DFT results

1. Na2Pb3USe6 (C2/m): r2SCAN+rVV10 magnitude of m_s(U) with SOC 1.87 μ_B
2. K3Sc2NpS6 (C2/m): r2SCAN magnitude of m_s(Np) with SOC 3.43 μ_B
3. CrV2Te2Se4 (Pc): r2SCAN+rVV10 magnitude of m_s(Cr) with SOC 2.85 μ_B, magnitude of m_s(V) with SOC 0.73 μ_B
4. MnPtRhO6 (P-31c): r2SCAN magnitude of m_s(Mn) with SOC 2.45 μ_B, magnitude of m_s(Rh) with SOC 0.35 μ_B, net spin magnetisation including spin-orbit coupling 0.98 μB per formula unit
5. TlAgTcCl6 (P-31c): r2SCAN+rVV10 magnitude of m_s(Tc) with SOC 2.02 μ_B
6. MoPd6Au (P4/mmm): r2SCAN magnitude of m_s(Mo) with SOC 0.22 μ_B
7. ScZr2Au (Immm): r2SCAN magnitude of m_s(Zr) with SOC 0.26 μ_B
8. Hf6Co5Ni (Immm): r2SCAN magnitude of m_s(Hf) with SOC 0.19 μ_B, magnitude of m_s(Co) with SOC 1.42 μ_B, magnitude of m_s(Ni) with SOC 0.47 μ_B, net spin magnetisation including spin-orbit coupling 3.93 μB per formula unit
9. LiTl2EuCl6 (P2_1/c): r2SCAN+rVV10 magnitude of m_s(Eu) with SOC 6.13 μ_B
10. V3AsTe3 (P6_3/m): r2SCAN magnitude of m_s(V) with SOC 1.66 μ_B
11. CsAmS2 (R-3m): r2SCAN+rVV10 magnitude of m_s(Am) with SOC 5.67 μ_B, net spin magnetisation including spin-orbit coupling 5.84 μB per formula unit
12. Li4CrSnO6 (C2): r2SCAN+U magnitude of m_s(Cr) with SOC 1.69 μ_B, net spin magnetisation including spin-orbit coupling 2.00 μB per formula unit
13. Ba2PuO3N (Immm): r2SCAN magnitude of m_s(Pu) with SOC 2.62 μ_B
14. AmZr2F11 (Ibam): r2SCAN magnitude of m_s(Am) with SOC 5.32 μ_B, net spin magnetisation including spin-orbit coupling 5.85 μB per formula unit
15. TlW(PO4)2 (P-1): r2SCAN+U magnitude of m_s(W) with SOC 0.45 μ_B, net spin magnetisation including spin-orbit coupling 0.98 μB per formula unit
16. NaOsF8 (P4/nmm): r2SCAN magnitude of m_s(Os) with SOC 0.46 μ_B